First-principles data

formula  symmetry  system  method  defect formation energy at mid-gap [eV]
Te2Se  P63mc  P_Se center, at the defect's most favorable μ limit  r2SCAN+rVV10 with HSE06 band edges  1.27